When CsKNiCl5 (Imm2, no. 44) is calculated with LDA (remark: doubtful: the cell and its end members may not have kept one structure), the excess enthalpy over a mechanical mixture of I4mm K2NiCl5 and I4mm Cs2NiCl5 is 13.55 meV atom⁻¹.